First-principles data

ordered Ba₀.₅Ca₁.₅Ge in Pmc2₁ / PBEsol / Voigt–Reuss–Hill shear modulus 18.86 GPa / polycrystalline Young's modulus (Hill) 47.85 GPa / Poisson's ratio νH in the Hill approximation 0.269 / longitudinal acoustic velocity (polycrystalline average) 3.991 km s⁻¹ / transverse elastic wave velocity in the polycrystal 2.244 km s⁻¹